First-principles data

At the AM05 level, a neutral Ge vacancy (next to 1 C) in Sn2Ge3C in Cm (30-atom cell) (remark: doubtful: the average over energy may be far from the value at the Fermi level itself, and can even change the other way) shows an electronic density of states near the Fermi level (within about 0.4 eV) of 0.237 states/eV per atom.